Computed values

1. α-quartz O2Si, C–As complex (C_Si–As_Si), charge 0, spin 1/2, about C1 symmetry, nucleus: O with 1 Si at 1.62 Å and 1 As at 1.73 Å, 1.73 Å from the atom with the most spin, the higher in isotropic coupling's size of 2 such: r2SCAN on HSE06 geometries (remark: this charge is never the stable one; in a test radical the isotropic part was over 25% off the all-electron value) a_iso(¹⁷O) -24.7 MHz, b(¹⁷O) in A∥ = a + 2b -8.60 MHz
2. monoclinic HfO2 in P21/c, interstitial H next to interstitial N, charge -1, spin 1/2, about C1 symmetry, nucleus: O with 1 N at 2.06 Å, 3 Hf at 2.09 to 2.15 Å and 1 H at 2.26 Å, 2.06 Å from the atom with the most spin: DD-PBE0 on HSE06 geometries (remark: this charge is never the stable one) a_iso(¹⁷O) -55.1 MHz, b(¹⁷O) in A∥ = a + 2b -58.1 MHz, ¹⁷O NQCC -3.04 MHz, Voronoi spin population of the atom 0.335 electrons